Calculated properties

formula & space group & case & functional & remark & result \\
\hline
Mo$_3$NbSe$_8$ & P$\bar{6}$m2 & - & r2SCAN+D3(BJ) & - & electronic density of states near the Fermi level (within about 0.4 eV) 0.222 states/eV per atom \\
Co$_2$Fe$_3$(001) slab & I4/mmm & 21.1 Å thin film & PBEsol+DMFT & - & computed E$_{gap}$ 0.00 eV \\
CuTa$_2$W(110) slab & P4/mmm & 9.2 Å thin film & r²SCAN & - & work function φ 4.80 eV \\
MgHg4Se5 & I-4m2 & (100) surface, 6.5 Å film & HSE & - & ionization potential (IP) 5.75 eV \\
IrRhTi$_4$(101) slab & P4/mmm & 11.6 Å thin film & PET-OMAD-S (machine-learned potential) & - & surface formation energy 2.36 J m-2 \\
Bi$_2$CTi$_6$(101) slab & I4/mmm & 19.4 Å thin film & r²SCAN & doubtful: the average over energy may be far from the value at the Fermi level itself, and can even change the other way & electronic density of states near the Fermi level (within about 0.2 eV) 0.939 states/eV per atom \\
CaCuLaPd & F$\bar{4}$3m & - & r²SCAN & - & electronic density of states near the Fermi level (within about 0.4 eV) 0.615 states/eV per atom \\
AlCr$_4$ & I4/m & - & PET-OMat-S (machine-learned potential) & - & minimum optical phonon frequency ω$_{min}$ at the Γ point (imaginary modes negative) 209.9 cm⁻¹ \\
layered lithium niobite & - & Cu$_\text{Nb}$ defect, 1-in-8 replacement & rev-vdW-DF2 & - & computed largest gap near E$_F$ 0.351 eV; computed HOMO-LUMO gap 0.000 eV \\
P$_2$PdS$_6$ & C2 & 2D slab, layer number N = 1 & rev-vdW-DF2 & - & ionization potential (IP) 6.30 eV \\
AsBiHg(11$\bar{2}$0) slab & P3m1 & 6.1 Å thin film & GGA-PBEsol & doubtful & work function φ 4.09 eV \\
CaPd4Sn2 & I4/mcm & Cd substituting for Pd, 1 in 16 & GAM & - & electronic density of states near the Fermi level (within about 0.4 eV) 0.416 states/eV per atom \\
Se$_6$SnTaZr & Cm & - & r2SCAN+D3(BJ) & - & lattice parameter a 19.80 Å; b 3.686 Å; c lattice constant 6.152 Å; ρ 6.395 g/cm^3; average nearest-neighbour interatomic distance 2.629 Å; conventional unit cell angle β 90.53 deg \\
Al$_2$InSb$_3$(010) slab & Imm2 & 6.7 Å thin film & TPSS & doubtful: it includes the strain energy of another functional's geometry & surface formation energy 0.55 J m-2 \\
MgSnP & - & (100) film, about 9 Å thick (on the ordered crystal's own axes), with Cd for the outermost Mg & HSE & doubtful: this k-mesh is coarse for a metal & work function φ 3.78 eV \\
MgPd$_3$Sc$_2$(110) slab & P4/mmm & 9.3 Å thin film & optB88-vdW & - & electronic density of states near the Fermi level (within about 0.2 eV) 0.543 states/eV per atom \\